Computed values

According to r²SCAN, V_OH defect (one H inside an O vacancy) in a-In-Ga-Mg-O with In:Ga:Mg = 1:1:1 (remark: a learned potential made the glass; not checked against measurements; leaves out levels buried in the valence band; some of its traps are shallow in r2SCAN, and may ionise in a larger cell) has a σ of the occupied KS defect level over sites, charge -1 of 0.22 eV.
At the r2SCAN molecular dynamics level, one impact of a neutral 25 eV Ar atom on single layer of WS$_{2}$ (incident along the normal, on a line that passes 0.49 Å from S at the top and 1.42 Å from W 1.6 Å below the top, slab at 0 K, depths below the host's highest atom, negative above it) (remark: one trajectory, not a mean) shows a depth of the projectile at t = 1.2 fs of -3.67 Å, a depth of the projectile at t = 7.1 fs of -3.02 Å, a depth of the projectile at t = 13.1 fs of -2.37 Å, a depth of the projectile at t = 19.4 fs of -1.73 Å, a depth of the projectile at t = 25.6 fs of -1.24 Å and a depth of the projectile at t = 29.6 fs of -1.03 Å.
According to HSE, C substituting for N in indium mononitride (InN) (neutral, 1 unpaired electron) (remark: rough, as its electronic state depends on the k-points) has an interatomic distance r(C–In) to the 4th closest In atom of 2.21 Å and a C–In stretching force constant for the 4th nearest In atom of 4.3 eV/Å².
According to ωB97X-D3(BJ), the insertion reaction NiCl$_{2}$ + SiF$_{2}$ → Ni(SiClF$_{2}$)Cl in the gas phase has an entropy of the transition state of step 2 in the 2-step triplet path relative to the isolated reactants at 298 K and 1 bar of -154.4 J/(mol K) and a zero-point vibrational energy contribution to the TS enthalpy for step 2 of 2 relative to the separated reactants, triplet path of 6.2 kJ/mol.
According to HSE06 ΔSCF, an O atom (bonded to 2 Si at 1.63 to 1.65 Å with an angle of 124°; 2.6 Å from the defect's centre; 5.9 Å into the amorphous SiO2 from the interface) at an O vacancy (charge 0; 3.4 Å into the amorphous SiO2 from the interface) in a stack of SiO$_{2}$/Si(110) stack (remark: atoms' shifts narrowly missed their lab check; one small model of the interface) has a core-level shift (CLS) of O 1s from its mean binding energy inside the pristine (defect-free) amorphous SiO$_{2}$ of -0.27 eV.
According to optB88-vdW on rev-vdW-DF2 geometries, an ordered monolayer of the amine C8H19N (R-NH2 → RNH2*, R = octyl) on unmodified copper (110) (4.46 molecules per nm², 2 per cell) (remark: this kind of calculation missed its lab check; such changes were mostly too negative; noisy by about 0.05 eV; a thicker slab binds a little more weakly) has a work function change upon coating of -2.52 eV.
At the HISS level, Ba on Hf's site next to Ta on Hf's site in monoclinic HfO2 (P21/c) (net spin 0 μB at charge -1 and 1 μB at charge -2) shows a configuration-coordinate difference ΔQ between the q = -1 and q = -2 equilibrium geometries of 2.67 amu^½ Å and a largest single-atom relaxation between charge states -1 and -2 of 0.27 Å.
At the r²SCAN level, the complex of substitutional As_Si with off-centre F_Si in nickel monosilicide (NiSi) (Pnma, no. 62) (MnP type structure, 96-site supercell, 3.00 Å apart, on lattice sites 2.65 Å apart, sharing no host neighbours, F beside 3 Ni) (remark: not checked against measurements; may include binding to the vacancy beside F; the interaction reaches far, so further shells and periodic images may matter) shows an E$_{b}$ (positive if bound) of 0.336 eV.